According to HSE06 on r2SCAN geometries, a Ga atom (bonded to 4 O; 3.98 Å from the defect) at an O vacancy holding one H (charge +1; as H on metal; the missing O was bonded to 2 Ga and 2 Zn; nearest metals Ga at 2.2 Å, Zn at 2.4 Å, Ga at 2.4 Å, Zn at 2.6 Å and Ga at 3.5 Å) in amorphous ternary oxide containing gallium and zinc in a mole ratio of 2 to 1 (remark: such values missed their lab check; a learned potential made the glass; the sign means little, as η is near 1) has a ⁷¹Ga quadrupolar coupling constant C_Q of 18.7 MHz.